Simulation summary

Calculations on HfZrTiNi4As2P2 (Pm) with r²SCAN yield an energy of mixing from HfZrTiNi4As4 and HfZrTiNi4P4 in the Pm structure of -13.36 meV/atom.